First-principles data

Ra2CdO2Cl2 (space group No. 12) was studied in r2SCAN+rVV10, where its electrons per atom (filled shells, Cd 4d) equals 9.9, its band centre from the valence band top (filled shells, Cd 4d) equals -6.61 eV, its electrons per atom (filled shells, O 2p) equals 5.4, its band centre from the valence band top (filled shells, O 2p) equals -0.72 eV, its electrons per atom (filled shells, Cl 3p) equals 5.8 and its band centre from the valence band top (filled shells, Cl 3p) equals -2.30 eV.